Crystal	Space group	Theory	Free-carrier plasma frequency [eV]	Fermi velocity v_F (rms) [×10⁵ m/s]	Product of resistivity and mean free path [×10⁻¹⁶ Ω m²]	Plasma frequency along the direction where it is lowest [eV]	Largest principal value of ω_p [eV]	Resistivity × MFP along the best axis [×10⁻¹⁶ Ω m²]
Ga₅Au₃La₂	Ibam	DFT (r2SCAN)	3.92	5.45	18.6	3.56	4.13	17.1
Au₃TiMg₂	P4/mmm	DFT (r2SCAN)	5.30	6.45	12.2	3.65	5.95	9.88
Al₅RuLa	P4/mmm	DFT (r2SCAN)	4.55	6.80	16.5	3.69	4.92	14.0
YPd2Si	Pnma	DFT (r2SCAN)	2.43	3.35	30.2	1.89	2.95	21.3
Pd₅ZrGe	P4/mmm	DFT (r2SCAN)	2.87	4.50	34.3	2.75	2.93	31.8
PtFe₂	C2/m	DFT (r2SCAN)	5.63	5.26	11.3	5.50	5.77	10.0
Ga₅AuCa₂	Cmcm	DFT (r2SCAN)	3.83	5.89	21.1	2.90	4.62	14.5
Al₂Ga₅	C2/c	DFT (r2SCAN)	8.53	11.6	8.43	7.41	9.32	7.24